r2SCAN+U predicts that RbCrHfF7 (Cm) has a density of 4.97 g/cm³ and an energy above competing phases of 38 meV/atom.
r2SCAN predicts that Pt2GeSi (Pmn21) has a density of 12.94 g/cm³, an energy above competing phases of 17 meV/atom, a cohesive energy of 5.55 eV/atom and a states at Fermi level of 0.22 per eV per atom.
r2SCAN+rVV10 predicts that LiLu5Se8 (P-1) has a magnetic moment of 0.00 μB/atom.
r2SCAN+rVV10 gives TlCu4Br5 (P3m1) a magnetic moment of 0.00 μB/atom.
G0W0@r2SCAN predicts that NaAlS2 (I4/mcm) has a calculated excess of the least direct gap over the band gap by G0W0, before the exciton of 0.27 eV.
HSE06 gives KBiF4 (P21/m) a calculated band gap of 6.20 eV.
r2SCAN gives VMo3Ni2B4 (Amm2) a formation energy of -0.50 eV/atom.
r2SCAN predicts that Na2Ni3O6 (C2/m) (remark: the magnetic order is undecided) has a largest atomic moment of 0.81 μB, a magnetisation of 0.20 T and a lead of parallel spins over the best other order of 0.0 meV per magnetic atom.
r2SCAN+rVV10 predicts that FeTiTe (F-43m) has a formation energy of -0.44 eV/atom.
HSE06 predicts that Li2TiN2 (P42/nmc) has a calculated band gap of 2.85 eV.
r2SCAN+rVV10 gives RbNi(SeH)Se (Cmce) a magnetic moment of 0.00 μB/atom.
r2SCAN predicts that Na2NbO2 (P63/mmc) has a density of 4.09 g/cm³, an energy above competing phases of 102 meV/atom, a cohesive energy of 4.72 eV/atom and a states at Fermi level of 0.07 per eV per atom.
r2SCAN+D4 predicts that Bi4Al3I13 (Pm) has a formation energy of -0.55 eV/atom.
HSE06 gives antimony(III) sulfide (Cm) a calculated least direct gap of 1.41 eV. In experiments on Sb2S3 (Pnma), the smallest direct gap is 1.72 eV (single crystal, optical absorption).
r2SCAN gives Cu2MnSiTe4 (Pmn21) a volume of 27.3 Å³/atom.
r2SCAN+rVV10 gives Cs2BeMn2Te4 (Ibam) a spin polarisation of a current along its best direction of 0.0 %, a largest altermagnetic splitting of 0.00 eV, a mean altermagnetic splitting of 0.000 eV and a lead of the best altermagnetic order over the best other of -152.5 meV per magnetic atom.